Relaxed structures from a DFT study of O at the coincidence interface of Rh(111) with β-Si3N4(0001)

They can include metastable forms and reference structures, such as a clean host or a free molecule. Learned potentials proposed many of the starting structures, and made any amorphous part.

A slab (N96ORh125Si72), relaxed in r2SCAN with the first 67 atoms held:
294
Lattice="13.4368 0 0 -6.7184 11.6366 0 0 0 34" pbc="T T F"
N 11.208 1.063 15.329
N 2.041 1.396 15.323
N 6.912 1.42 15.329
N 4.489 4.951 15.323
N 0.187 5.293 15.323
N 8.804 5.268 15.328
N -2.246 8.872 15.328
N 6.876 9.137 15.328
N 2.033 9.157 15.329
Si 5.164 1.599 15.392
Si -1.199 2.487 15.392
Si 9.484 3.669 15.429
Si -1.53 5.523 15.445
Si 5.546 6.323 15.445
Si 2.751 7.554 15.392
Si 5.152 9.348 15.429
Si -1.201 10.26 15.429
Si -4.018 11.432 15.445
N -2.229 3.907 15.501
N 4.496 7.736 15.501
N -2.269 11.634 15.501
N 2.239 3.88 16.629
N 8.957 0.001 16.717
Si 1.521 2.249 16.732
N -0.155 2.424 16.71
N 4.697 2.535 16.71
Si 4.01 4.074 16.732
Si 1.185 5.317 16.732
N 2.175 6.682 16.71
N -4.48 7.759 16.713
Si 10.708 0.245 16.761
Si 7.87 1.396 16.761
N 9.006 2.753 16.848
Si 8.342 6.039 16.802
N 6.59 6.101 16.846
N -1.86 6.539 16.846
Si -2.683 8.087 16.802
Si 7.775 9.151 16.802
Si 1.574 9.999 16.761
N 4.597 10.22 16.848
N -0.169 10.304 16.848
N -4.733 10.638 16.846
Rh 6.217 4.757 18.527
Rh -0.51 6.887 18.527
Rh -5.709 11.633 18.527
Rh 10.272 2.327 18.563
Rh 8.904 4.658 18.646
Rh -1.767 9.263 18.646
Rh 3.595 9.336 18.563
Rh 6.298 9.356 18.646
Rh -0.433 11.614 18.563
Rh -0.466 2.344 18.696
Rh 4.921 2.306 18.696
Rh 2.261 6.99 18.696
Rh 3.647 0.03 18.823
Rh 8.957 0.001 18.842
Rh 11.728 0.05 18.779
Rh 7.529 2.376 18.779
Rh -1.799 4.586 18.823
Rh -3.114 6.835 18.813
Rh 4.869 7.025 18.823
Rh 7.474 7.038 18.813
Rh 0.896 9.214 18.779
Rh -4.362 9.404 18.813
Rh 2.267 2.317 18.878
Rh 0.871 4.637 18.878
Rh 3.578 4.686 18.878
O 2.296 6.275 5.821
N 11.137 3.849 6.53
N 4.534 7.764 6.479
N -2.231 11.609 6.499
N 0.131 5.073 6.632
N 11.211 1.022 6.708
N 2.016 1.399 6.673
N 6.962 1.365 6.695
N 4.725 4.854 6.708
N 8.711 5.299 6.732
Si 2.734 7.608 6.67
N -2.248 8.781 6.717
N 2.012 9.101 6.7
N 6.964 9.218 6.717
Si 2.791 0.023 6.934
Si 5.38 1.406 6.935
Si 12.004 2.398 6.939
Si 5.35 6.316 6.93
Si -1.407 10.123 6.943
Si 9.463 3.903 6.96
Si -1.393 5.282 6.98
Si 5.375 9.18 6.951
Si 1.679 5.412 7.152
N 2.358 3.911 7.818
Si 1.548 2.339 7.993
Si 4.098 4.041 8.026
Si 1.567 9.98 8.043
Si 10.718 0.163 8.062
Si 7.934 1.375 8.066
N -0.226 2.5 8.149
Si 8.247 6.168 8.09
N -4.473 7.763 8.12
Si -2.729 7.922 8.078
Si 7.934 9.184 8.078
N 2.255 11.604 8.087
N 4.704 2.381 8.16
N 8.965 2.815 8.177
N -2.061 6.284 8.185
N 6.5 6.436 8.196
N 2.315 6.738 8.155
N -0.221 10.238 8.166
N 4.672 10.16 8.167
N -4.418 10.596 8.176
N 2.001 1.471 9.546
N 11.233 0.987 9.581
N 6.971 1.432 9.592
Si 5.229 1.591 9.632
Si -1.207 2.447 9.616
Si 9.407 3.693 9.64
N 11.151 3.851 9.579
N 4.542 4.854 9.574
N 8.677 5.293 9.606
Si 5.51 6.323 9.641
Si 2.697 7.556 9.588
N 4.479 7.746 9.607
N -2.21 8.741 9.602
N 1.977 9.163 9.586
N 6.957 9.237 9.595
Si 5.202 9.352 9.636
Si -1.202 10.175 9.631
Si -4 11.494 9.624
N -2.231 11.624 9.585
N 0.106 5.284 9.725
Si -1.536 5.467 9.68
Si 10.71 0.179 11.015
Si 7.928 1.403 11.028
Si 1.527 2.29 10.997
N 2.237 3.888 11.015
Si 3.982 4.065 11.005
Si 1.163 5.306 10.99
Si 8.243 6.158 11.038
Si -2.751 7.943 11.039
Si 7.913 9.196 11.027
Si 1.531 10.017 11.01
N 2.245 11.627 11.04
N -0.228 2.427 11.051
N 4.715 2.453 11.051
N 8.937 2.842 11.079
N -2.097 6.329 11.105
N 6.493 6.331 11.081
N 2.233 6.721 11.052
N 8.939 7.774 11.06
N -0.224 10.204 11.069
N 4.705 10.209 11.069
N -4.495 10.633 11.06
N 4.475 -0.001 12.53
N 11.211 1.02 12.474
N 2 1.421 12.463
N 6.942 1.431 12.48
Si 5.19 1.605 12.492
Si -1.203 2.457 12.487
Si 9.452 3.692 12.511
N -2.239 3.878 12.531
N 4.501 4.899 12.469
N 0.223 5.335 12.508
N 8.713 5.288 12.49
Si -1.523 5.494 12.519
Si 5.516 6.336 12.517
Si 2.726 7.561 12.479
N 4.479 7.754 12.538
N -2.232 8.792 12.488
N 1.997 9.168 12.476
N 6.935 9.209 12.486
Si 5.183 9.36 12.51
Si -1.206 10.218 12.508
Si -3.994 11.457 12.511
Si 10.705 0.182 13.903
Si 7.926 1.422 13.905
Si 1.521 2.271 13.894
N -0.227 2.446 13.931
N 4.71 2.458 13.931
N 2.241 3.88 13.944
Si 3.994 4.064 13.897
Si 1.205 5.315 13.903
Si 8.253 6.146 13.918
N 2.244 6.73 13.936
Si -2.733 7.954 13.918
Si 7.91 9.177 13.915
Si 1.522 10.028 13.9
N 8.957 -0.001 13.954
N 8.961 2.842 13.966
N 6.506 6.319 13.973
N -2.014 6.356 13.98
N 8.954 7.76 13.965
N -0.226 10.22 13.964
N 4.696 10.211 13.966
N -4.504 10.606 13.967
Rh 0.89 1.524 20.922
Rh 6.286 1.528 20.852
Rh 11.619 1.544 20.851
Rh 4.947 3.885 20.922
Rh 0.877 6.217 20.921
Rh 8.921 6.185 20.913
Rh -3.103 8.508 20.912
Rh 2.248 8.555 20.851
Rh 4.916 8.554 20.949
Rh 7.617 8.569 20.912
Rh 3.631 1.54 20.978
Rh 8.953 1.556 20.957
Rh -0.479 3.837 20.979
Rh 2.239 3.872 21.033
Rh 7.598 3.891 20.964
Rh 10.287 3.852 20.952
Rh -1.785 6.183 20.962
Rh 3.564 6.249 20.978
Rh 6.25 6.204 20.963
Rh -0.454 8.508 20.965
Rh 0.888 10.849 20.957
Rh -4.467 10.873 20.963
Rh -1.767 10.855 20.953
Rh 3.593 10.857 20.96
Rh 6.292 10.863 20.966
Rh -0.441 0.771 23.134
Rh 2.244 0.773 23.149
Rh 4.942 0.771 23.141
Rh 7.616 0.775 23.128
Rh 10.303 0.767 23.127
Rh 6.267 3.105 23.134
Rh 8.947 3.104 23.144
Rh 11.637 3.083 23.144
Rh -0.449 5.419 23.149
Rh 4.921 5.428 23.149
Rh 10.289 5.416 23.13
Rh 0.89 7.746 23.134
Rh 3.574 7.767 23.141
Rh 6.268 7.768 23.128
Rh 8.957 7.752 23.093
Rh -3.122 10.074 23.131
Rh -0.45 10.068 23.145
Rh 2.234 10.079 23.129
Rh 4.938 10.086 23.146
Rh 0.887 3.099 23.167
Rh 3.585 3.09 23.167
Rh 2.244 5.433 23.166
Rh 7.595 5.434 23.152
Rh -1.791 7.733 23.152
Rh -5.806 10.091 23.154
Rh -0.458 2.318 25.312
Rh 2.241 2.321 25.339
Rh 4.934 2.316 25.312
Rh 7.611 2.316 25.324
Rh 10.294 2.318 25.305
Rh -1.798 4.644 25.324
Rh 0.894 4.646 25.338
Rh 6.268 4.643 25.323
Rh 8.954 4.648 25.319
Rh 3.58 4.65 25.337
Rh -3.144 6.972 25.298
Rh -0.443 6.977 25.323
Rh 2.241 6.987 25.311
Rh 4.925 6.983 25.323
Rh 7.614 6.986 25.298
Rh -4.472 9.298 25.3
Rh -1.79 9.3 25.321
Rh 0.9 9.304 25.324
Rh 3.583 9.31 25.305
Rh 6.272 9.305 25.32
Rh -5.828 11.635 25.324
Rh -3.129 11.627 25.324
Rh -0.443 11.628 25.304
Rh 2.239 11.63 25.311
Rh 4.924 11.635 25.324
Rh 0.895 1.548 27.476
Rh 3.587 1.544 27.479
Rh 6.271 1.544 27.472
Rh 8.955 1.545 27.47
Rh 11.64 1.551 27.472
Rh -0.455 3.874 27.481
Rh 2.239 3.877 27.492
Rh 4.927 3.876 27.475
Rh 7.612 3.878 27.477
Rh 10.299 3.877 27.476
Rh -1.791 6.205 27.46
Rh 0.896 6.205 27.474
Rh 3.584 6.209 27.479
Rh 6.272 6.202 27.46
Rh 8.956 6.206 27.46
Rh -3.138 8.528 27.462
Rh -0.449 8.528 27.479
Rh 2.243 8.533 27.471
Rh 4.927 8.532 27.476
Rh 7.617 8.529 27.463
Rh -4.482 10.858 27.462
Rh -1.791 10.856 27.476
Rh 0.899 10.858 27.471
Rh 3.581 10.862 27.472
Rh 6.271 10.859 27.478
